We ran PET-OMat-S (machine-learned potential) on In<sub>2</sub>Ga<sub>2</sub>AlN<sub>5</sub> (No. 160) and found that its bulk modulus B<sub>0</sub> is 145 GPa.

When AuGeP (P3m1) is calculated with HSE, the bulk modulus B<sub>0</sub> is 102 GPa.

When SrMg<sub>5</sub>N<sub>2</sub>Sb<sub>2</sub> (No. 139) is calculated with r²SCAN, the bulk modulus B<sub>0</sub> is 77 GPa.

We ran r²SCAN on V<sub>2</sub>MnRu<sub>2</sub>Ir (No. 139) (remark: not the ground state) and found that its bulk modulus B<sub>0</sub> is 230 GPa.

We ran HISS+SOC on Cs<sub>2</sub>SnCl<sub>2</sub>I<sub>2</sub> (No. 139) and found that its bulk modulus B<sub>0</sub> is 14 GPa.

When Ba10SrLa (I4/mmm) is calculated with MACE-MPA-0 (machine-learned potential), the bulk modulus B<sub>0</sub> is 13 GPa.

When Ba<sub>2</sub>PbSrO<sub>4</sub> (No. 65) is calculated with GGA-PBEsol, the bulk modulus B<sub>0</sub> is 86 GPa.

We ran GGA-PBEsol on Cs3Cu3As2 (R-3m) and found that its bulk modulus B<sub>0</sub> is 23 GPa.

When Co<sub>3</sub>AlNi<sub>2</sub> (No. 156) is calculated with PET-OMat-S (machine-learned potential), the bulk modulus B<sub>0</sub> is 168 GPa.

We ran GGA-PBEsol on ZrTi<sub>2</sub>CdIn<sub>2</sub> (No. 139) and found that its bulk modulus B<sub>0</sub> is 106 GPa.

When Pb<sub>3</sub>CdS<sub>2</sub>Se<sub>2</sub> (No. 160) is calculated with GGA-PBEsol, the bulk modulus B<sub>0</sub> is 61 GPa.

We ran GGA-PBEsol on Mg<sub>4</sub>ZnS<sub>5</sub> (No. 119) and found that its bulk modulus B<sub>0</sub> is 61 GPa.

We ran GGA-PBEsol on ScPdSi (No. 62) and found that its bulk modulus B<sub>0</sub> is 138 GPa.

We ran GGA-PBEsol on Sr3La3P3Te2Se (Cm) and found that its bulk modulus B<sub>0</sub> is 54 GPa.

We ran r²SCAN on CrAl5 (P6322) and found that its bulk modulus B<sub>0</sub> is 126 GPa.

When YAs2P (Pm) is calculated with PET-OMat-S (machine-learned potential), the bulk modulus B<sub>0</sub> is 68 GPa.

When InAl<sub>2</sub>NSb<sub>2</sub> (No. 44) is calculated with PET-MAD-S 1.6 (machine-learned potential), the bulk modulus B<sub>0</sub> is 66 GPa.

When FePtNi<sub>2</sub>N (No. 123) is calculated with GGA-PBEsol (remark: not the ground state), the bulk modulus B<sub>0</sub> is 250 GPa.

We ran GGA-PBEsol on B<sub>5</sub>N<sub>4</sub>Sb (No. 82) and found that its bulk modulus B<sub>0</sub> is 244 GPa.

When Nb<sub>2</sub>WMo (No. 99) is calculated with GGA-PBEsol, the bulk modulus B<sub>0</sub> is 238 GPa.

We ran GGA-PBEsol on W<sub>3</sub>VN<sub>4</sub> (No. 6) and found that its bulk modulus B<sub>0</sub> is 281 GPa.

When AgCuAl2S4 (I-42m) is calculated with GGA-PBEsol, the bulk modulus B<sub>0</sub> is 84 GPa.

When CuGaCl<sub>4</sub> (No. 82) is calculated with GGA-PBEsol, the bulk modulus B<sub>0</sub> is 7 GPa.

We ran PET-OMat-S (machine-learned potential) on Ti2Pt2GaSb (I-42d) and found that its bulk modulus B<sub>0</sub> is 137 GPa.